Simulation summary

- BaIn2Te2Se2 in Cccm: r²SCAN+rVV10 barium electric field gradient (V_zz) 3.86 ×10²¹ V/m², EFG asymmetry parameter η at the Ba site 0.26, absolute value of the nuclear quadrupole coupling constant of barium 22.0 MHz, highest Ba NQR frequency 11.1 MHz, indium electric field gradient (V_zz) -5.17 ×10²¹ V/m², EFG asymmetry parameter η at the In site 0.29
- Zn₆HfMg₂ in No. 71: DFT-r2SCAN mean Bader atomic volume of magnesium 6.3 Å3, mean Bader atomic volume of hafnium 16.2 Å3, mean Bader atomic volume of zinc 19.8 Å3
- In₃Rh₂Ba₄ in No. 12: DFT-r2SCAN second-order elastic constant C44 22.5 GPa, second-order elastic constant C55 11.4 GPa, second-order elastic constant C66 14.3 GPa, second-order elastic constant C15 0.5 GPa, second-order elastic constant C25 -4.4 GPa, second-order elastic constant C35 1.3 GPa
- TlZr2TaO8 in Cmmm: DFT-r2SCAN n(Tl 6s) per atom summed over filled states 0.7, occupied Tl 6s band centre relative to the VBM -5.63 eV, n(Tl 6p) per atom summed over filled states 0.7, occupied Tl 6p band centre relative to the VBM -3.39 eV, n(Zr 4d) per atom summed over filled states 1.7, occupied Zr 4d band centre relative to the VBM -3.26 eV